Simulation summary

Q: What does r2SCAN+rVV10 give for Ti-doped tetragonal Hf0.5Zr0.5O2 (P42/nmc) with 6.25% of the cation sites substituted (clamped to the polar phase's (111) plane at 0% biaxial strain, in its own lowest orientation, one quasi-random Hf15Zr15Ti2O64 cell) (remark: the tetragonal cell is distorted, and is tetragonal only on average)?
A: The effective coordination number of titanium is 4.5, the average bond length of Ti is 1.901 Å, the effective coordination number of hafnium is 6.3, the average bond length of Hf is 2.119 Å, the effective coordination number of zirconium is 6.7 and the average bond length of Zr is 2.151 Å.

Task: estimate the r2SCAN+rVV10 result for polar orthorhombic ZrO2 with Ti substituting for 6.25% of the cations (clamped to the polar phase's (111) plane at -2% biaxial strain, in its own lowest orientation, one quasi-random Zr30Ti2O64 cell).
Answer: effective coordination number of titanium 6.2, average bond length of Ti 2.017 Å, effective coordination number of zirconium 6.8, average bond length of Zr 2.130 Å, effective coordination number of oxygen 3.4 and average bond length of O 2.120 Å

Task: estimate the r2SCAN+rVV10 result for Si-alloyed anatase TiO2 with 4 Si on the Ti sublattice per 8 formula units (one quasi-random cell, stress-free, space group P2221) (remark: not checked against measurements).
Answer: Ti effective coordination number 5.9, maximum atomic displacement of Ti relative to its ideal position 0.12 Å and maximum atomic displacement of O relative to its ideal position 0.21 Å

Q: What does r2SCAN+rVV10 give for Ti-doped tetragonal Hf0.5Zr0.5O2 (P42/nmc) with 18.8% of the cation sites substituted (stress-free, one quasi-random Hf13Zr13Ti6O64 cell) (remark: the tetragonal cell is distorted, and is tetragonal only on average)?
A: The effective coordination number of titanium is 5.0, the average bond length of Ti is 1.934 Å, the effective coordination number of hafnium is 6.3, the average bond length of Hf is 2.114 Å, the effective coordination number of zirconium is 6.4 and the average bond length of Zr is 2.133 Å.

Task: estimate the r2SCAN+rVV10 result for rutile TiO2 with 1 Al for Ti and 1 F for O in 8 formula units (lowest arrangement found, (110) film clamped to the lattice of RuO2, space group Cm) (remark: not checked against measurements).
Answer: Ti effective coordination number 5.4, maximum atomic displacement of Ti relative to its ideal position 0.24 Å, maximum atomic displacement of O relative to its ideal position 0.06 Å and maximum atomic displacement of F relative to its ideal position 0.12 Å

Task: estimate the r2SCAN+rVV10 result for rutile-structured TiO2 with 2 aluminum substituted for titanium and 1 missing oxygen atom per 8 formula units (lowest arrangement found, (101) film clamped to the lattice of RuO2, space group P1) (remark: not checked against measurements).
Answer: Ti effective coordination number 5.4, maximum atomic displacement of Ti relative to its ideal position 0.43 Å and maximum atomic displacement of O relative to its ideal position 0.28 Å

Task: estimate the r2SCAN+rVV10 result for rutile-structured TiO2 with 2 aluminum substituted for titanium and 1 missing oxygen atom per 8 formula units (lowest arrangement found, (110) film at -1% biaxial strain, space group Cm) (remark: not checked against measurements).
Answer: Ti effective coordination number 5.4, maximum atomic displacement of Ti relative to its ideal position 0.45 Å and maximum atomic displacement of O relative to its ideal position 0.28 Å

Task: estimate the r2SCAN+rVV10 result for titanium-doped Hf0.5Zr0.5O2, orthorhombic, space group Pbcn (No. 60), 6.25% cation-site doping (stress-free, one quasi-random Hf15Zr15Ti2O64 cell).
Answer: effective coordination number of titanium 5.6, average bond length of Ti 1.967 Å, effective coordination number of hafnium 5.8, average bond length of Hf 2.079 Å, effective coordination number of zirconium 5.8 and average bond length of Zr 2.095 Å

Task: estimate the r2SCAN+rVV10 result for La-doped anatase TiO2 with 1 La on the Ti sublattice and 1 Li at interstitial sites per 8 f.u. (lowest arrangement found, stress-free, space group P1) (remark: not checked against measurements).
Answer: Ti effective coordination number 5.5, maximum atomic displacement of Ti relative to its ideal position 0.33 Å, maximum atomic displacement of O relative to its ideal position 0.82 Å, average Li bond length 1.928 Å, shortest Li bond length 1.890 Å and Li effective coordination number 5

Task: estimate the r2SCAN+rVV10 result for perovskite CaTiO3 with 1 Nb for Ti and 1 N for O in 8 formula units (lowest arrangement found, stress-free, space group P1) (remark: not checked against measurements).
Answer: Ti effective coordination number 5.9, maximum atomic displacement of Ti relative to its ideal position 0.09 Å, average Nb bond length 1.982 Å, shortest Nb bond length 1.848 Å, Nb effective coordination number 5.6 and maximum atomic displacement of Nb relative to its ideal position 0.14 Å

Task: estimate the r2SCAN+rVV10 result for Ruddlesden-Popper Sr4Ti3O10 ((001) film at 0% biaxial strain, space group Cmce) (remark: not checked against measurements; its symmetry isn't settled).
Answer: Ti effective coordination number 6, maximum atomic displacement of Ti relative to its ideal position 0.05 Å and maximum atomic displacement of O relative to its ideal position 0.05 Å

Q: What does r2SCAN+rVV10 give for Ti-doped m-HfO2 (P21/c), 6.25 cat% Ti (clamped to the polar phase's (111) plane at +2% biaxial strain, in its own lowest orientation, one quasi-random Hf30Ti2O64 cell)?
A: The effective coordination number of titanium is 6.1, the average bond length of Ti is 2.024 Å, the effective coordination number of hafnium is 6.7, the average bond length of Hf is 2.122 Å, the effective coordination number of oxygen is 3.4 and the average bond length of O is 2.112 Å.

Task: estimate the r2SCAN+rVV10 result for SrTiO3 perovskite (1 Ga replacing Ti, 1 H interstitial, 8-f.u. cell) (lowest arrangement found, stress-free, space group Pm) (remark: not checked against measurements; its symmetry isn't settled).
Answer: Ti effective coordination number 5.8, maximum atomic displacement of Ti relative to its ideal position 0.18 Å, average Ga bond length 1.975 Å, shortest Ga bond length 1.923 Å, Ga effective coordination number 5.9 and maximum atomic displacement of Ga relative to its ideal position 0.07 Å

Q: What does r2SCAN+rVV10 give for rutile-structured TiO2 with 2 aluminum substituted for titanium and 1 missing oxygen atom per 8 formula units (lowest arrangement found, (101) film strained 50% of the way to the lattice of SnO2, space group P1) (remark: not checked against measurements)?
A: The Ti effective coordination number is 5.2, the maximum atomic displacement of Ti relative to its ideal position is 0.46 Å and the maximum atomic displacement of O relative to its ideal position is 0.29 Å.

Q: What does r2SCAN+rVV10 give for a (111) superlattice of perovskite SrTiO3 and SrSnO3 (2 and 2 cation planes in turn, stress-free, space group Pc) (remark: not checked against measurements)?
A: The Ti effective coordination number is 6, the maximum atomic displacement of Ti relative to its ideal position is 0.02 Å, the average Sn bond length is 2.039 Å, the shortest Sn bond length is 2.025 Å, the Sn effective coordination number is 6 and the maximum atomic displacement of Sn relative to its ideal position is 0.03 Å.

Task: estimate the r2SCAN+rVV10 result for perovskite-type CaTiO3 ((110) film at +2% biaxial strain, space group Pna21) (remark: not checked against measurements).
Answer: Ti effective coordination number 5.8, maximum atomic displacement of Ti relative to its ideal position 0.10 Å and maximum atomic displacement of O relative to its ideal position 0.46 Å

Q: What does r2SCAN+rVV10 give for ZrO2 + 12.5 at.% Ti (cation basis), orthorhombic Pbca, antipolar (stress-free, one quasi-random Zr28Ti4O64 cell)?
A: The effective coordination number of titanium is 6.4, the average bond length of Ti is 2.042 Å, the effective coordination number of zirconium is 6.8, the average bond length of Zr is 2.144 Å, the effective coordination number of oxygen is 3.4 and the average bond length of O is 2.126 Å.

Task: estimate the r2SCAN+rVV10 result for perovskite-type BaTiO3 ((001) film at +3% biaxial strain, space group Amm2) (remark: not checked against measurements).
Answer: Ti effective coordination number 4.5, maximum atomic displacement of Ti relative to its ideal position 0.26 Å and maximum atomic displacement of O relative to its ideal position 0.07 Å

Task: estimate the r2SCAN+rVV10 result for rutile-structured TiO2 with 2 aluminum substituted for titanium and 1 missing oxygen atom per 16 formula units (lowest arrangement found, (101) film clamped to the lattice of IrO2, space group Cm) (remark: not checked against measurements; the rutile cell can't hold a distortion that may lower it; functionals give different space groups; for one orientation of the dopants).
Answer: Ti effective coordination number 5.6, maximum atomic displacement of Ti relative to its ideal position 0.39 Å and maximum atomic displacement of O relative to its ideal position 0.19 Å

Task: estimate the r2SCAN+rVV10 result for Sr2TiO4 in the Ruddlesden-Popper structure ((001) film at -2% biaxial strain, space group I4/mmm) (remark: not checked against measurements).
Answer: Ti effective coordination number 5.9, maximum atomic displacement of Ti relative to its ideal position 0.00 Å and maximum atomic displacement of O relative to its ideal position 0.04 Å

Task: estimate the r2SCAN+rVV10 result for Sn-alloyed anatase TiO2 with 7 Sn on the Ti sublattice per 8 formula units (one quasi-random cell, stress-free, space group P-42m) (remark: not checked against measurements).
Answer: Ti effective coordination number 6, maximum atomic displacement of Ti relative to its ideal position 0.00 Å and maximum atomic displacement of O relative to its ideal position 0.12 Å

Q: What does r2SCAN+rVV10 give for rutile TiO2 with 2 Al for Ti and 1 O vacancy in 16 formula units (lowest arrangement found, (100) film at -1% biaxial strain, space group Cm) (remark: not checked against measurements; the rutile cell can't hold a distortion that may lower it)?
A: The Ti effective coordination number is 5.6, the maximum atomic displacement of Ti relative to its ideal position is 0.38 Å and the maximum atomic displacement of O relative to its ideal position is 0.18 Å.

Q: What does r2SCAN+rVV10 give for rutile TiO2–SnO2 with (001) superlattice ordering (1 and 3 cation planes in turn, stress-free, space group Cmmm) (remark: not checked against measurements)?
A: The Ti effective coordination number is 6, the maximum atomic displacement of Ti relative to its ideal position is 0.00 Å and the maximum atomic displacement of O relative to its ideal position is 0.07 Å.

Q: What does r2SCAN+rVV10 give for Ba3Ti2O7 in the Ruddlesden-Popper structure (stress-free, space group Fmm2) (remark: not checked against measurements)?
A: The Ti effective coordination number is 5.6, the maximum atomic displacement of Ti relative to its ideal position is 0.13 Å and the maximum atomic displacement of O relative to its ideal position is 0.10 Å.